Calculated properties

Q: What does TASK give for Sn on Si's site near the interface of SiO2 on Si0.75Ge0.25(001) strained to Si (1.1 Å into the amorphous SiO2 from interface 1, at a site bonded to 4 O) (remark: one site in one model; one charge is only metastable; the same calculation in HSE06 missed its lab check)?
A: The thermodynamic charge transition level ε(0/-1) referenced to the Si0.75Ge0.25 valence band maximum is 1.53 eV and the thermodynamic charge transition level ε(0/-2) referenced to the Si0.75Ge0.25 valence band maximum is 0.99 eV.

Q: What does HSE06 hybrid DFT give for a Si vacancy near the interface of pseudomorphic Si0.75Ge0.25 on Si(001) (3.4 Å into the Si from interface 1) (remark: one site in one model; a nearby site is lower; a lower state of another sort isn't counted; this method missed its lab check)?
A: The thermodynamic charge transition level ε(0/-1) referenced to the Si0.75Ge0.25 valence band maximum is 0.47 eV.